magnesium platinum oxide MgPt3O8 (R-3m, no. 166) by r2SCAN+rVV10 (remark: metallic, and in good metals electrons carry most of the heat) => Pugh's ratio B/G 1.86, longitudinal acoustic velocity 4.05 km/s, shear sound velocity 2.26 km/s, mean sound velocity vm 2.52 km/s, Debye temperature 332 K, κ_min 0.93 W m⁻¹ K⁻¹